HSE06 on r2SCAN geometries predicts that a Ga atom (bonded to 5 O; 3.28 Å from the defect) at interstitial H (charge -1; as H on metal; nearest metals Ga at 1.5 Å, Ga at 2.6 Å, Ga at 2.6 Å, In at 2.9 Å and Zn at 3.2 Å) in amorphous In-Ga-Zn oxide (In:Ga:Zn = 1:4:1) (remark: such values missed their lab check; a learned potential made the glass; usually not the lowest form at this charge; includes a lasting rearrangement of the glass) has a C_Q(⁷¹Ga) of -21.0 MHz. LAK on r2SCAN geometries gives a Ga atom (bonded to 4 O; to 5 O without the defect; 3.69 Å from the defect) at interstitial H (charge -1; as H on metal; nearest metals In at 1.8 Å, Ga at 2.1 Å, In at 2.7 Å, In at 2.9 Å and In at 3.3 Å) in amorphous In-Ga oxide (In:Ga = 3:1) (remark: such values missed their lab check; a learned potential made the glass; usually not the lowest form at this charge) a C_Q(⁷¹Ga) of 16.9 MHz. LAK on r2SCAN geometries gives a Ga atom (bonded to 4 O; 3.80 Å from the defect) at an O vacancy holding two H (charge +2; as one H on metal and a hydroxyl; the missing O was bonded to 3 Ga; nearest metals Ga at 1.9 Å, Ga at 2.0 Å, Ga at 2.1 Å, Zn at 3.0 Å and Ga at 3.1 Å) in amorphous Ga-Zn oxide (Ga:Zn = 5:1) (remark: such values missed their lab check; a learned potential made the glass) a C_Q(⁷¹Ga) of 14.6 MHz. HSE06 on r2SCAN geometries predicts that a Ga atom (bonded to 5 O at 1.88 to 2.01 Å) in amorphous Ga2O3 (defect-free, quenched sample 6) (remark: such values missed their lab check; a learned potential made the glass) has a C_Q(⁷¹Ga) of 4.5 MHz. HSE06 on r2SCAN geometries gives a Ga atom (bonded to 4 O; 3.28 Å from the defect) at interstitial H (charge +1; as a hydroxyl; nearest metals Ga at 2.3 Å, Ga at 2.4 Å, In at 2.8 Å, Ga at 2.9 Å and In at 3.0 Å) in amorphous multicomponent oxide with In, Ga and Zn cations in a mole ratio of 1:2:1 (remark: such values missed their lab check; a learned potential made the glass; includes a lasting rearrangement of the glass) a C_Q(⁷¹Ga) of 25.9 MHz. r²SCAN predicts that a Ga atom (bonded to 4 O; 2.97 Å from the defect) at interstitial H (charge -1; as a hydroxyl; nearest metals Zn at 2.3 Å, Zn at 2.4 Å, In at 3.0 Å, Ga at 3.0 Å and In at 3.0 Å) in a-InGaZnO$_4$ model prepared by cooling at 270 K/ps (remark: such values missed their lab check; a learned potential made the glass; metals trap two of the electrons, and in HSE06 such forms are almost never as stable as charge +1) has a C_Q(⁷¹Ga) of 15.6 MHz and an electric field gradient asymmetry parameter of 0.69. LAK on r2SCAN geometries gives a Ga atom (bonded to 4 O; 3.21 Å from the defect) at interstitial H (charge -1; as a hydroxyl; nearest metals In at 2.4 Å, In at 2.7 Å, In at 2.7 Å, In at 3.0 Å and Ga at 3.2 Å) in amorphous multicomponent oxide with In, Ga and Zn cations in a mole ratio of 3:1:1 (remark: such values missed their lab check; a learned potential made the glass; the structure isn't a minimum in HSE06; it may ionize in a larger cell; metals trap two of the electrons, and in HSE06 such forms are almost never as stable as charge +1; the sign means little, as η is near 1) a C_Q(⁷¹Ga) of -19.8 MHz. r²SCAN predicts that a Ga atom (bonded to 4 O; to 5 O without the defect; 2.34 Å from the defect) at an O vacancy holding one H (charge -1; as H on metal; the missing O was bonded to 2 In and 2 Ga; nearest metals In at 1.8 Å, Ga at 2.0 Å, In at 2.1 Å, Ga at 2.5 Å and Ga at 3.7 Å) in amorphous In-Ga oxide (In:Ga = 1:2) (remark: such values missed their lab check; a learned potential made the glass; metals trap two of the electrons, and in HSE06 such forms are almost never as stable as charge +1) has a C_Q(⁷¹Ga) of 21.6 MHz and an electric field gradient asymmetry parameter of 0.34. r²SCAN predicts that a Ga atom (bonded to 4 O at 1.81 to 1.87 Å) (the lower in coupling of 2 such) in amorphous Ga-Zn oxide (Ga:Zn = 2:1) (defect-free, quenched sample 7) (remark: such values missed their lab check; a learned potential made the glass; the sign means little, as η is near 1) has a C_Q(⁷¹Ga) of 8.4 MHz and an electric field gradient asymmetry parameter of 0.95. r²SCAN predicts that a Ga atom (bonded to 4 O; 3.99 Å from the defect) at an O vacancy (charge +2; the missing O was bonded to 4 Zn; nearest metals Zn at 2.2 Å, Zn at 2.6 Å, Zn at 2.8 Å, Ga at 3.1 Å and Zn at 3.3 Å) in amorphous gallium-zinc oxide (1:2 Ga:Zn) (remark: such values missed their lab check; a learned potential made the glass; includes a lasting rearrangement of the glass) has a C_Q(⁷¹Ga) of 11.8 MHz and an electric field gradient asymmetry parameter of 0.68. LAK on r2SCAN geometries predicts that a Ga atom (neighbours O at 1.75, 1.76 and 1.79 Å; nearest metal Ga at 2.95 Å; 2.86 Å from the defect) at an O vacancy (charge +2; the missing O was bonded to 2 Ga and 1 Zn; nearest metals Zn at 2.0 Å, Ga at 2.2 Å, Ga at 2.9 Å, Zn at 3.3 Å and Ga at 3.5 Å) in amorphous gallium-zinc oxide (1:1 Ga:Zn) (remark: such values missed their lab check; a learned potential made the glass) has a C_Q(⁷¹Ga) of 60.9 MHz and an electric field gradient asymmetry parameter of 0.32. HSE06 on r2SCAN geometries predicts that a Ga atom (bonded to 4 O; 2.64 Å from the defect) at interstitial H (charge -1; as a hydroxyl; nearest metals Ga at 2.5 Å, Ga at 2.5 Å, Ga at 2.6 Å, Ga at 2.6 Å and Ga at 3.0 Å) in amorphous indium-gallium oxide (1:5 In:Ga) (remark: such values missed their lab check; a learned potential made the glass; metals trap two of the electrons, and in HSE06 such forms are almost never as stable as charge +1) has a C_Q(⁷¹Ga) of -14.2 MHz. HSE06 on r2SCAN geometries predicts that a Ga atom (bonded to 5 O; 3.95 Å from the defect) at an O vacancy (charge 0; the missing O was bonded to 1 In, 1 Ga and 1 Zn; nearest metals In at 1.8 Å, Ga at 2.0 Å, Zn at 2.2 Å, In at 3.3 Å and In at 3.5 Å) in amorphous multicomponent oxide with In, Ga and Zn cations in a mole ratio of 2:3:1 (remark: such values missed their lab check; a learned potential made the glass; includes a lasting rearrangement of the glass; the sign means little, as η is near 1) has a C_Q(⁷¹Ga) of -14.3 MHz. HSE06 on r2SCAN geometries gives a Ga atom (bonded to 4 O at 1.80 to 1.90 Å) in amorphous In-Ga-Zn oxide (In:Ga:Zn = 2:1:3) (defect-free, quenched sample 5) (remark: such values missed their lab check; a learned potential made the glass) a C_Q(⁷¹Ga) of 19.7 MHz. HSE06 on r2SCAN geometries gives a Ga atom (with a share of the trapped electrons; neighbours O at 1.90, 1.90, 1.93 and 1.95 Å; nearest metal In at 2.96 Å; 1.85 Å from the defect) at an O vacancy (charge 0; the missing O was bonded to 3 In and 1 Ga; nearest metals In at 1.7 Å, Ga at 1.8 Å, In at 2.2 Å, In at 2.6 Å and Ga at 3.0 Å) in amorphous In-Ga oxide (In:Ga = 1:1) (remark: such values missed their lab check; a learned potential made the glass) a C_Q(⁷¹Ga) of -9.8 MHz and an electric field gradient asymmetry parameter of 0.65. LAK on r2SCAN geometries predicts that a Ga atom (bonded to 5 O; 3.67 Å from the defect) at an O vacancy (charge 0; the missing O was bonded to 2 In, 1 Ga and 1 Zn; nearest metals Zn at 1.5 Å, Ga at 1.7 Å, In at 2.2 Å, In at 2.7 Å and In at 3.2 Å) in amorphous multicomponent oxide with In, Ga and Zn cations in a mole ratio of 3:2:1 (remark: such values missed their lab check; a learned potential made the glass) has a C_Q(⁷¹Ga) of 24.9 MHz.